{"compound": "InMn2Ge", "space_group": "P4/mmm, #123", "method": "rev-vdW-DF2", "electronic DOS in a window of about ±0.2 eV centered on the Fermi energy [states/eV per atom]": 0.675, "average v_F [10⁵ m/s]": 2.788, "DOS spin polarization near E_F [%]": -22.26, "largest atomic spin magnetic moment [Bohr magnetons]": 1.985}
{"compound": "PtNbHf2", "space_group": "Fm-3m, #225", "method": "MACE-MPA-0 (machine-learned potential)", "formation energy per atom [eV atom⁻¹]": -0.50}
{"compound": "Al2CuNiPt2", "space_group": "R3m, #160", "system": "+6.75% shear strain between [1-100] and [11-20]", "method": "GGA-PBEsol", "electronic DOS in a window of about ±0.2 eV centered on the Fermi energy [states/eV per atom]": 0.518, "elastic strain energy [meV per atom]": 0.479, "shear stress τ [GPa]": 0.243}
{"compound": "Cu2Ga2SeTe3", "space_group": "C2", "system": "-3.6% biaxial strain in the (001) plane", "method": "r2SCAN+SOC", "volume per atom [Å3/atom]": 24.9}
{"compound": "ZnCdMgO3", "space_group": "P3m1, #156", "method": "GGA-PBEsol", "remark": "without LO-TO splitting", "highest Γ-point phonon frequency [cm⁻¹]": 589}
{"compound": "V2TaZrGe2", "space_group": "P4mm, #99", "method": "PET-OMat-S (machine-learned potential)", "single-crystal elastic constant C44 [GPa]": 94.79, "ν_VRH": 0.358}
{"compound": "Ir2Ti2Eu", "space_group": "I4/mmm, #139", "system": "on the lattice of CaTi2Ir2", "method": "HSE", "lowest Γ-point phonon frequency excluding acoustic modes (imaginary reported as negative) [cm⁻¹]": 97.68}
{"compound": "AuTa", "space_group": "P4/mmm, #123", "method": "LDA", "electronic DOS in a window of about ±0.2 eV centered on the Fermi energy [states/eV per atom]": 0.718, "average v_F [10⁵ m/s]": 5.988, "free-carrier plasma energy averaged over all directions [eV]": 6.809, "Drude ħω_p (ab-plane component) [eV]": 7.516, "Drude plasma energy ħω_p along the c axis [eV]": 5.109, "mean ρ_0 × λ over crystal directions [10⁻¹⁶ Ω m²]": 7.486}
{"compound": "ordered WSe0.25Te1.75", "space_group": "Cm, #8", "method": "rev-vdW-DF2", "formation energy per atom [eV atom⁻¹]": -0.02}
{"compound": "Ru2V", "space_group": "Immm, #71", "system": "+0.8% biaxial strain in the (100) plane", "method": "OFR2", "volume per atom [Å3/atom]": 13.5}
{"compound": "In3SbSe2", "space_group": "Immm, #71", "system": "at 0.5 GPa", "method": "GGA-PBEsol", "remark": "without LO-TO splitting", "highest Γ-point phonon frequency [cm⁻¹]": 166}
{"compound": "L12 Mn3Ge", "space_group": "Pm-3m", "system": "+2.4% uniaxial strain along [001], other dimensions held", "method": "PBEsol+DMFT", "largest screened d-shell local moment in the paramagnetic phase [Bohr magnetons]": 3.000, "max. d-shell μ_inst [Bohr magnetons]": 3.309}
{"compound": "WRb3O3F3", "space_group": "R3, #146", "system": "+4.5% shear strain between [1-100] and [11-20]", "method": "r²SCAN", "elastic strain energy [meV per atom]": 1.386, "shear stress τ [GPa]": 0.525}
{"compound": "Zn2MgAsClI2", "space_group": "Pm, #6", "method": "LDA", "formation energy per atom [eV atom⁻¹]": -0.87}
{"compound": "Al4Sb3Se", "space_group": "Pmm2, #25", "method": "HSE", "remark": "without LO-TO splitting", "highest Γ-point phonon frequency [cm⁻¹]": 340}
{"compound": "AlGaNa2O4", "space_group": "I-4, #82", "method": "PET-MAD-S 1.6 (machine-learned potential)", "remark": "without LO-TO splitting", "highest Γ-point phonon frequency [cm⁻¹]": 777}
{"compound": "MoNaCsCl6", "space_group": "P312, #149", "system": "-1.2% biaxial strain in the (0001) plane", "method": "MACE-MPA-0 (machine-learned potential)", "elastic strain energy [meV per atom]": 0.443, "mean in-plane stress σ_∥ (positive = tensile) [GPa]": -0.166}
{"compound": "TiPtCuAl", "space_group": "F-43m", "system": "on the lattice of TiNiCuAl", "method": "LDA", "electronic DOS in a window of about ±0.2 eV centered on the Fermi energy [states/eV per atom]": 0.349, "average v_F [10⁵ m/s]": 2.491}
{"compound": "GaScO3", "space_group": "R-3, #148", "method": "GGA-PBEsol", "lowest Γ-point phonon frequency excluding acoustic modes (imaginary reported as negative) [cm⁻¹]": 169.5, "mean phonon thermal conductivity κ_ph at a temperature of 300 K [W/mK]": 10.08, "phonon thermal conductivity perpendicular to the c-axis at 300 K [W/mK]": 10.11, "lattice thermal conductivity parallel to c (300 K) [W/mK]": 10.02, "orientation-averaged phonon thermal conductivity at 300 K for isotopically pure material [W/mK]": 10.11}
{"compound": "Rb2PtP2", "space_group": "Cmcm", "system": "on the lattice of Cs2PtP2", "method": "SCAN", "calculated E_g^dir [eV]": 1.081}
{"compound": "GaMn", "space_group": "Cmcm, #63", "method": "PBEsol+SOC", "net magnetic moment μ [μB/atom]": 1.43}
{"compound": "GaAlZn4Y6", "space_group": "C2/m, #12", "method": "GGA-PBEsol", "compression modulus [GPa]": 68}
{"compound": "RhPt4Al5", "space_group": "P4/m", "method": "GGA-PBEsol", "volume per atom [Å3/atom]": 14.1}
{"compound": "Hg2Cd2SeS2Te", "space_group": "Pm, #6", "system": "+2% uniaxial strain along [010], other dimensions held", "method": "SevenNet-l3i5 (machine-learned potential)", "elastic strain energy [meV per atom]": 2.220, "uniaxial stress (tension positive) [GPa]": 1.179}
{"compound": "ordered Ba2Zn0.5Cd0.5", "space_group": "Cmmm, #65", "system": "-4.5% biaxial strain in the (001) plane, other dimensions held", "method": "r2SCAN+SOC", "electronic DOS in a window of about ±0.2 eV centered on the Fermi energy [states/eV per atom]": 0.996, "elastic strain energy [meV per atom]": 21.81, "mean in-plane stress σ_∥ (positive = tensile) [GPa]": -1.884}
{"compound": "ordered RuGe0.5Si0.5", "space_group": "Fm-3m, #225", "method": "RPA@r2SCAN", "formation energy per atom [eV atom⁻¹]": -0.38}
{"compound": "RuNaO3", "space_group": "R-3c, #167", "method": "GGA-PBEsol", "a [Å]": 5.333, "lattice parameter c [Å]": 12.98, "crystallographic density D_x [g/cm³]": 5.361, "mean NN distance [Å]": 1.992}
{"compound": "Cr7Nb", "space_group": "I4/mmm, #139", "method": "PET-OMat-S (machine-learned potential)", "volume per atom [Å3/atom]": 12.4}
{"compound": "In2CdSiAs2P2", "space_group": "Fmm2, #42", "method": "HSE", "average nearest-neighbor distance around P (CN = 4) [Å]": 2.502}
{"compound": "Cu2NiSc3", "space_group": "Cmmm, #65", "method": "HSE", "electronic DOS in a window of about ±0.2 eV centered on the Fermi energy [states/eV per atom]": 0.497}
{"compound": "Ga3Y6Zn2Si", "space_group": "I4mm, #107", "system": "on the lattice of Mg2Y6Ga3Si", "method": "r²SCAN", "remark": "without LO-TO splitting", "highest Γ-point phonon frequency [cm⁻¹]": 219}
{"compound": "AlCo2Si2", "space_group": "P-3m1, #164", "system": "+0.75% biaxial strain in the (10-10) plane", "method": "LDA", "electronic DOS in a window of about ±0.2 eV centered on the Fermi energy [states/eV per atom]": 0.291}